Calculated properties

## non-crystalline Ge3PSe2S4
r2SCAN+rVV10 results
remark: a learned potential made the glass; this method failed its lab check; its conductivities tend to be low
Allen-Feldman thermal conductivity (600 K): 0.203 W/(m K)

## non-crystalline GeAsSe (atomic ratio Ge:As:Se = 17:8:75)
r2SCAN+rVV10 results
remark: a learned potential made the glass; this method failed its lab check; its conductivities tend to be low
Allen-Feldman thermal conductivity (100 K): 0.119 W/(m K)
Allen-Feldman thermal conductivity (150 K): 0.126 W/(m K)
Allen-Feldman thermal conductivity (200 K): 0.130 W/(m K)
Allen-Feldman thermal conductivity (250 K): 0.131 W/(m K)
Allen-Feldman thermal conductivity (400 K): 0.133 W/(m K)
Allen-Feldman thermal conductivity (500 K): 0.134 W/(m K)

## non-crystalline In17.1Zn16.7Hf7.9O58.2
r2SCAN+rVV10 results
remark: a learned potential made the glass; this method failed its lab check; its conductivities tend to be low
Allen-Feldman thermal conductivity (600 K): 0.903 W/(m K)

## amorphous Ta39Al37Zr24 oxide
r2SCAN+rVV10 results
remark: a learned potential made the glass; this method failed its lab check; its conductivities tend to be low
Allen-Feldman thermal conductivity (100 K): 0.379 W/(m K)
Allen-Feldman thermal conductivity (150 K): 0.540 W/(m K)
Allen-Feldman thermal conductivity (200 K): 0.664 W/(m K)
Allen-Feldman thermal conductivity (250 K): 0.756 W/(m K)
Allen-Feldman thermal conductivity (400 K): 0.915 W/(m K)
Allen-Feldman thermal conductivity (500 K): 0.967 W/(m K)

## amorphous Si61K30Na9 oxide
r2SCAN+rVV10 results
remark: a learned potential made the glass; this method failed its lab check; its conductivities tend to be low
Allen-Feldman thermal conductivity (600 K): 0.691 W/(m K)

## non-crystalline Si26.5Al13.6O32.9N27
r2SCAN+rVV10 results
remark: a learned potential made the glass; this method failed its lab check; its conductivities tend to be low
Allen-Feldman thermal conductivity (600 K): 1.57 W/(m K)

## amorphous Sb10Te90
r2SCAN+rVV10 results
remark: a learned potential made the glass; this method failed its lab check; its conductivities tend to be low
Allen-Feldman thermal conductivity (600 K): 0.151 W/(m K)

## amorphous In63Sn37 oxide
r2SCAN+rVV10 results
remark: a learned potential made the glass; this method failed its lab check; its conductivities tend to be low
Allen-Feldman thermal conductivity (100 K): 0.441 W/(m K)
Allen-Feldman thermal conductivity (150 K): 0.582 W/(m K)
Allen-Feldman thermal conductivity (200 K): 0.681 W/(m K)
Allen-Feldman thermal conductivity (250 K): 0.749 W/(m K)
Allen-Feldman thermal conductivity (400 K): 0.854 W/(m K)
Allen-Feldman thermal conductivity (500 K): 0.885 W/(m K)

## non-crystalline GeSbS (atomic ratio Ge:Sb:S = 21:29:50)
r2SCAN+rVV10 results
remark: a learned potential made the glass; this method failed its lab check; its conductivities tend to be low
Allen-Feldman thermal conductivity (600 K): 0.174 W/(m K)

## amorphous Si62Al26Li12 oxide
r2SCAN+rVV10 results
remark: a learned potential made the glass; this method failed its lab check; its conductivities tend to be low
Allen-Feldman thermal conductivity (600 K): 1.23 W/(m K)

## non-crystalline Si25.8Ba6Ge3.5O64.7
r2SCAN+rVV10 results
remark: a learned potential made the glass; this method failed its lab check; its conductivities tend to be low
Allen-Feldman thermal conductivity (600 K): 0.821 W/(m K)

## amorphous As44Sb17Si9Se30
r2SCAN+rVV10 results
remark: a learned potential made the glass; this method failed its lab check; its conductivities tend to be low
Allen-Feldman thermal conductivity (600 K): 0.150 W/(m K)

## non-crystalline Ta17.6Zr12.8O69.6
r2SCAN+rVV10 results
remark: a learned potential made the glass; this method failed its lab check; its conductivities tend to be low
Allen-Feldman thermal conductivity (600 K): 0.970 W/(m K)

## non-crystalline InSe (atomic ratio In:Se = 11:89)
r2SCAN+rVV10 results
remark: a learned potential made the glass; this method failed its lab check; its conductivities tend to be low
Allen-Feldman thermal conductivity (100 K): 0.130 W/(m K)
Allen-Feldman thermal conductivity (150 K): 0.136 W/(m K)
Allen-Feldman thermal conductivity (200 K): 0.138 W/(m K)
Allen-Feldman thermal conductivity (250 K): 0.140 W/(m K)
Allen-Feldman thermal conductivity (400 K): 0.141 W/(m K)
Allen-Feldman thermal conductivity (500 K): 0.141 W/(m K)

## non-crystalline Ta16.9Si9.4Al2.5La2.5O68.7
r2SCAN+rVV10 results
remark: a learned potential made the glass; this method failed its lab check; its conductivities tend to be low
Allen-Feldman thermal conductivity (600 K): 0.725 W/(m K)

## non-crystalline Si19.8Al8.8Y8.1O60.2N3.2
r2SCAN+rVV10 results
remark: a learned potential made the glass; this method failed its lab check; its conductivities tend to be low
Allen-Feldman thermal conductivity (100 K): 0.406 W/(m K)
Allen-Feldman thermal conductivity (150 K): 0.570 W/(m K)
Allen-Feldman thermal conductivity (200 K): 0.685 W/(m K)
Allen-Feldman thermal conductivity (250 K): 0.768 W/(m K)
Allen-Feldman thermal conductivity (400 K): 0.912 W/(m K)
Allen-Feldman thermal conductivity (500 K): 0.962 W/(m K)

## amorphous Zr62La38 oxide
r2SCAN+rVV10 results
remark: a learned potential made the glass; this method failed its lab check; its conductivities tend to be low
Allen-Feldman thermal conductivity (100 K): 0.430 W/(m K)
Allen-Feldman thermal conductivity (150 K): 0.593 W/(m K)
Allen-Feldman thermal conductivity (200 K): 0.706 W/(m K)
Allen-Feldman thermal conductivity (250 K): 0.784 W/(m K)
Allen-Feldman thermal conductivity (400 K): 0.900 W/(m K)
Allen-Feldman thermal conductivity (500 K): 0.934 W/(m K)

## non-crystalline La22.5Al20.8O40.3N16.4
r2SCAN+rVV10 results
remark: a learned potential made the glass; this method failed its lab check; its conductivities tend to be low
Allen-Feldman thermal conductivity (600 K): 0.873 W/(m K)

## non-crystalline Al25.6Si13.8O49.7N10.9
r2SCAN+rVV10 results
remark: a learned potential made the glass; this method failed its lab check; its conductivities tend to be low
Allen-Feldman thermal conductivity (600 K): 1.59 W/(m K)

## non-crystalline SbTe (atomic ratio Sb:Te = 29:71)
r2SCAN+rVV10 results
remark: a learned potential made the glass; this method failed its lab check; its conductivities tend to be low
Allen-Feldman thermal conductivity (100 K): 0.146 W/(m K)
Allen-Feldman thermal conductivity (150 K): 0.152 W/(m K)
Allen-Feldman thermal conductivity (200 K): 0.154 W/(m K)
Allen-Feldman thermal conductivity (250 K): 0.156 W/(m K)
Allen-Feldman thermal conductivity (400 K): 0.157 W/(m K)
Allen-Feldman thermal conductivity (500 K): 0.157 W/(m K)

## amorphous Al75Sr25 oxide
r2SCAN+rVV10 results
remark: a learned potential made the glass; this method failed its lab check; its conductivities tend to be low
Allen-Feldman thermal conductivity (600 K): 1.13 W/(m K)

## non-crystalline SiAsTe (atomic ratio Si:As:Te = 33:9:58)
r2SCAN+rVV10 results
remark: a learned potential made the glass; this method failed its lab check; its conductivities tend to be low
Allen-Feldman thermal conductivity (600 K): 0.124 W/(m K)

## non-crystalline GeTeS (atomic ratio Ge:Te:S = 32:35:33)
r2SCAN+rVV10 results
remark: a learned potential made the glass; this method failed its lab check; its conductivities tend to be low
Allen-Feldman thermal conductivity (600 K): 0.144 W/(m K)

## non-crystalline GeSiTeSe (atomic ratio Ge:Si:Te:Se = 46:15:5:34)
r2SCAN+rVV10 results
remark: a learned potential made the glass; this method failed its lab check; its conductivities tend to be low
Allen-Feldman thermal conductivity (600 K): 0.217 W/(m K)